Formula & Space group & Case & Functional & Density of states within about 0.4 eV of the Fermi energy [states/eV per atom] \\
\hline
Mg14SiBi & Amm2 & +1.5% biaxial strain in the (001) plane & rSCAN & 0.401 \\